Calculated properties

HISS + transition-state theory with a kT/h prefactor gives a Ga dangling-bond centre with two As and one O neighbours near the interface of Al₂O₃ and cation-terminated In₀.₅Ga₀.₅As(001) (0.5 Å into the In0.5Ga0.5As from interface 1, the upper cation-terminated (001) face of In0.5Ga0.5As against Al2O3, total charge 0, reaction: Ga-H + H′2 → Ga-H′ + HH′) (remark: one path at one site in one model; not checked against measurements) a lg(k_f/s⁻¹), ZPE-corrected, at 125 °C of -5.1, a lg(k_f/s⁻¹), ZPE-corrected, at 400 °C of 2.5, a log10 of the backward rate constant in s⁻¹, including ZPE correction, at 125 °C of -3.4 and a log10 of the backward rate constant in s⁻¹, including ZPE correction, at 400 °C of 3.5.

RPBE//rev-vdW-DF2 predicts that the reaction Rh(acac)(cod)* → Rh(CH3C(O)CHC(CH2)O)(cod)* + H* on Rh(100) (acac: acetylacetonate, cod: 1,5-cyclooctadiene) has a forward activation barrier from the adsorbed reactant of 0.88 eV and an apparent activation barrier, referenced to the gas-phase reactant of 0.90 eV.

r²SCAN+rVV10//rev-vdW-DF2 gives the reaction SiH2Cl2* → SiHCl2* + H* on Si-terminated MnP-type RhSi(011) (axes b < a < c) precovered with 12.6 Si per nm² (1.58 nm² cell) (remark: not checked against measurements; the search may have missed a lower arrangement of the layer) a surface reaction energy ΔE, each adsorbate in its own cell of -0.95 eV.

PBEsol ΔSCF on r²SCAN geometries predicts that the complex formed by a substitutional O impurity at the P site and a substitutional O impurity at the P site in zinc-blende GaP (charge -2, atom: Ga with 2 O at 1.97 to 1.99 Å and 2 P at 2.40 to 2.43 Å, 2.0 Å from the defect) (remark: such values missed their lab check, which had only other elements; one k-point can split like atoms by about 0.3 eV; it probably gave Ga-O's shift in GaAs the wrong sign) has a Ga 2p binding energy shift with respect to the pristine bulk of -0.40 eV.

RPBE//r²SCAN+rVV10 predicts that the reaction N(surface) + 3 HBr(g) → 3 Br(surface) + NH3(g) on rearranged clean β-Si₃N₄(0001) following N → 3 Br substitution at 1.3 sites/nm² (1.50 nm² cell) (remark: not checked against measurements; a rebuilt layer, which a real surface needn't reach; its edge-sharing tetrahedra may be unusually reactive) has an average ΔE of reaction over the coverage range from zero to the present coverage of -5.63 eV and a ΔE_r averaged over the coverage interval starting at 0.7 nm⁻² and ending at this coverage of -6.21 eV.

DFT-r2SCAN gives K on Al's site in InAl3As4 in P-43m (an ordered alloy) a shortest K–As separation, defect charge -1 of 2.85 angstrom, an off-centre displacement of the K atom at charge -1 of 0.60 angstrom, a shortest K–As separation, defect charge -2 of 2.96 angstrom and an off-centre displacement of the K atom at charge -2 of 0.80 angstrom.

DFT-HSE06 predicts that oxygen interstitial near the heterointerface of an amorphous HfO₂ film on amorphous In₂O₃ (1.4 Å into the amorphous In2O3 from interface 1, bonded to 2 In + 1 O at charge +2, bonded to 4 In at charge -2) (remark: one site in one model) has a net spin magnetic moment in charge state -2 of 0.00 μ_B, a nearest-neighbor distance of the O atom, to In, charge state -2 of 2.098 angstrom and an intrinsic atomic orbital (IAO) partial charge of O in charge state -2 of -0.82 e.

r²SCAN on HSE06 geometries gives the complex formed by a substitutional Al impurity at the Hf site and a substitutional Nb impurity at the Hf site in baddeleyite-type HfO₂ (charge +1, spin 1/2, about C1 symmetry, nucleus: O with 1 Al at 1.84 Å and 2 Hf at 2.04 to 2.14 Å, 2.65 Å from the atom with the most spin) (remark: a lower, rearranged state exists) a ¹⁷O C_Q of -0.99 MHz and a Voronoi atomic spin population ρ of 0.067 electrons.

HSE06 on r²SCAN geometries predicts that an O vacancy holding one H (charge 0; as H on metal; the missing O was bonded to 2 Ga and 2 Zn; nearest metals Ga at 1.7 Å, Ga at 1.9 Å, Zn at 2.2 Å, Zn at 2.4 Å and Zn at 3.5 Å) in amorphous Ga-Zn-O with Ga:Zn = 1:1 (remark: not checked against measurements; a learned potential made the glass; this form is never the stable one in HSE06) has an rms width of the whole ESR spectrum from In, Ga and H hyperfine coupling of 90.2 mT, an rms width of the whole ESR spectrum from In, Ga and H hyperfine coupling with the dominant nucleus omitted of 12.1 mT and a spin participation ratio (as a fraction of a cell of about 160 atoms) of 0.040.

HISS gives a-Ga₂O₃ + 1 H2O (incorporated molecularly or as 2 OH) (at a site beside a void where it rests at charge 0 as two hydroxyls, with O bonded to Ga at 1.89 Å, Ga at 2.10 Å, and O bonded to Ga at 1.87 Å, Ga at 1.90 Å) (remark: a learned potential made the glass; not checked against measurements, and a related check on crystals missed; one site in one model; includes a lasting rearrangement of the glass) a ΔE(molecule → 2 OH) of -0.85 eV.

HSE06-D3(BJ)//r²SCAN+rVV10 gives the etch step (*Ge)3GeCl + H2O(g) → (*Ge)2GeCl(OH) + *GeH (H2O breaking the Ge-Ge back bond) on Ge(111) with a full layer of H, one on each top Ge atom (1.25 nm² cell) (remark: not checked against measurements) an energy of adsorption before the reaction step (negative if bound) of -0.22 eV and a reaction energy relative to the separated reactants of 0.94 eV.

transition-state theory on PBEsol with r²SCAN+rVV10's prefactor predicts that Mn/Al(111) (single adatom, 1.5% biaxial tensile strain) (remark: not checked against measurements; only a scale, as the barrier is under 3 kT) has a surface-diffusion hop rate per path, lowest-barrier direction, 25 °C of 3.4e+11 s⁻¹, a surface-diffusion hop rate per path, lowest-barrier direction, 100 °C of 5e+11 s⁻¹, a surface-diffusion hop rate per path, lowest-barrier direction, 250 °C of 7.7e+11 s⁻¹ and a surface-diffusion hop rate per path, lowest-barrier direction, 400 °C of 9.9e+11 s⁻¹.